First-principles data

We ran DFT (r2SCAN) on BaYCuS3 (P21/m) and found that its elastic tensor component C46 is -0.4 GPa. We ran DFT (r2SCAN) on Ba2SrIrO6 (Fm-3m) and found that its E(VB) − E(VB−1) in the spin channel of the valence-band maximum is 0.23 eV. When Bi3GaS6 (Cmc21) is calculated with r2SCAN+rVV10, the electron effective mass m* is 0.43 m₀. We ran DFT (r2SCAN) on Ba8 Ge1 Sn2 (C2/m) and found that its ρλ along the worst axis is 182 ×10⁻¹⁶ Ω m² and its charge-current spin polarization Pj is 64 %. We ran DFT (r2SCAN) on Fe2 Hf2 Zr3 (C2/m) and found that its minimum Hf–Fe interatomic distance is 2.60 Å and its minimum Zr–Fe interatomic distance is 2.61 Å. When Au3 Ga1 Sn4 Sr2 (P-4m2) is calculated with DFT (r2SCAN), the ρλ along the worst axis is 37.8 ×10⁻¹⁶ Ω m². We ran r2SCAN+rVV10 on C13H14Cl2SiZr (P-1) and found that its b-axis hole mass mh,b is 1.0 m₀. When Mn3OF8 (P-1) is calculated with r2SCAN+U, the hole mass along an axis tilted 3° from [1−10] is 2.8 m₀ and the hole mass along an axis tilted 13° from [110] is 35 m₀. We ran DFT (r2SCAN) on Al4 Ga2 La3 (C2/m) and found that its interband ε2 averaged over 800–2500 nm is 16. We ran r2SCAN+U on MnO(SO4) (C2/c) and found that its average net Bader charge per Mn atom is 2.09 e, its average net Bader charge per S atom is 4.10 e and its average net Bader charge per O atom is -1.24 e. We ran DFT (r2SCAN) on Cd1 Na4 Tl3 (P-4m2) and found that its calculated SOC-corrected band gap is 0.00 eV. When I8 Mg1 Mn3 (R-3m) is calculated with r2SCAN+U+rVV10, the minimum Mg–I interatomic distance is 2.92 Å and the minimum Mn–I interatomic distance is 2.92 Å. When Al1 In1 Se3 (Cmc2_1) is calculated with r2SCAN+rVV10, the elastic tensor component C11 is 97.6 GPa, the elastic tensor component C12 is 18.5 GPa, the elastic tensor component C13 is 26.8 GPa, the elastic tensor component C22 is 35.8 GPa, the elastic tensor component C23 is 10.7 GPa and the elastic tensor component C33 is 107 GPa. We ran DFT (r2SCAN) on As1 F6 Rb1 (R-3) and found that its average Bader volume of Rb is 25.4 Å3, its average Bader volume of As is 5.0 Å3 and its average Bader volume of F is 15.0 Å3. We ran r2SCAN+U+rVV10 on Cl6 Fr2 Mo1 (Fm-3m) and found that its average Bader volume of Fr is 39.3 Å3, its average Bader volume of Mo is 12.3 Å3 and its average Bader volume of Cl is 30.7 Å3. When Sr5In4Ga (P4/mmm) is calculated with DFT (r2SCAN), the elastic tensor component C11 is 45.0 GPa, the elastic tensor component C12 is 23.8 GPa, the elastic tensor component C13 is 25.2 GPa, the elastic tensor component C33 is 43.9 GPa, the elastic tensor component C44 is 32.2 GPa and the elastic tensor component C66 is 31.8 GPa. We ran DFT (r2SCAN) on Ba6RhPdIn (P312) and found that its plasma energy is 1.41 eV, its root-mean-square Fermi velocity is 2.81 ×10⁵ m/s, its λ × ρ0 is 72.9 ×10⁻¹⁶ Ω m², its ωp,min is 1.36 eV, its largest principal plasma frequency is 1.50 eV and its product of bulk resistivity and mean free path (ρ0λ) along the optimal axis is 66.0 ×10⁻¹⁶ Ω m². When Mo1 O6 Sr2 Y1 (C2/m) is calculated with r2SCAN+U, the elastic tensor component C11 is 247 GPa, the elastic tensor component C12 is 79.1 GPa, the elastic tensor component C13 is 115 GPa, the elastic tensor component C22 is 240 GPa, the elastic tensor component C23 is 102 GPa and the elastic tensor component C33 is 245 GPa. We ran r2SCAN+rVV10 on C10H8N2O2S2Sn (P-1) and found that its minimum H–C interatomic distance is 1.08 Å, its minimum N–O interatomic distance is 1.33 Å, its minimum N–C interatomic distance is 1.35 Å, its minimum C–S interatomic distance is 1.71 Å and its minimum Sn–O interatomic distance is 2.27 Å. When Ga1 Rh1 Zr2 (P2_1/m) is calculated with DFT (r2SCAN), the hyperbolic window width is 0.00 eV and the interband ε2 averaged over 800–2500 nm is 38. We ran r2SCAN+rVV10 on Al1 C3 Cl6 N3 (P-1) and found that its E above hull is 78 meV atom⁻¹, its atomization energy per atom is 4.38 eV per atom and its mass per unit volume is 2.02 g cm⁻³. When CaIn4Sn (Cmcm) is calculated with DFT (r2SCAN), the ρλ along the worst axis is 15.4 ×10⁻¹⁶ Ω m². When C7H10N2O6 (C2/c) is calculated with r2SCAN+rVV10, the nitrogen electric field gradient (Vzz) is -7.04 ×10²¹ V/m², the N-site field-gradient asymmetry parameter is 0.39, the magnitude of e²qQ/h at the N site is 3.48 MHz and the highest N NQR frequency is 2.95 MHz. We ran DFT (r2SCAN) on Au5 Pd2 Zn5 (C2/m) and found that its average Bader volume of Pd is 16.1 Å3, its average Bader volume of Au is 19.4 Å3 and its average Bader volume of Zn is 11.7 Å3.